rhombohedral Ca2LaRuO6 (space group R-3, rhombohedral) | RPBE (remark: not the ground state) | largest on-site spin moment 1.940 μ_B
Sc2Ni2N3Cl3 (space group P-6m2) | LDA | largest on-site spin moment 0.805 μ_B
Mn2Sb2O5 (space group P-3m1), at 4.5 GPa | PBE+D2 | largest on-site spin moment 4.085 μ_B
SbFeO3 (space group R3c), spins alternating (0001) planes | PBE+U | largest on-site spin moment 4.039 μ_B
trigonal Na2V2B2O7 (space group P-31c, trigonal) | PBE+U | largest on-site spin moment 1.860 μ_B
monoclinic Ba2H6CoO6 (space group P2_1/c, monoclinic), biaxial ε∥ = +3.6%, (010) plane | PBE | largest on-site spin moment 2.456 μ_B | strain energy per atom 4.981 meV/atom | direction-averaged in-plane stress σip (positive for tension) 1.867 GPa
La2FeScO6 (space group P4/mmm) | PBEsol (remark: doubtful) | largest on-site spin moment 2.008 μ_B
cubic perovskite LaCoO3 | HSE06 (remark: doubtful) | largest on-site spin moment 0.007 μ_B
orthorhombic KYCrO3 (space group Imm2, orthorhombic) | HSE06 (remark: not the ground state) | largest on-site spin moment 2.813 μ_B
tetragonal HfVO4 (space group P-4m2, tetragonal) | PBE+U | largest on-site spin moment 0.932 μ_B
HfMoZr2Te8, freestanding sheet | HSE03 (remark: doubtful: the run may have ended in a false, metastable or unconverged electronic or spin state) | largest on-site spin moment 1.917 μ_B
tetragonal TaVSe5 (space group I4mm, tetragonal) | HSE06 | largest on-site spin moment 1.556 μ_B
rhombohedral Bi2FeScO6 (space group R3, rhombohedral) | LDA+U | largest on-site spin moment 4.097 μ_B
trigonal CdMn3Se4 (space group P3m1, trigonal), biaxial ε∥ = +0.8%, (0001) plane | optB86b-vdW+U | largest on-site spin moment 4.602 μ_B
monoclinic FeMnO2 (space group C2/m, monoclinic) | LDA | largest on-site spin moment 4.044 μ_B
MnCoF2Cl2 (space group Cmmm) | PBEsol | largest on-site spin moment 4.296 μ_B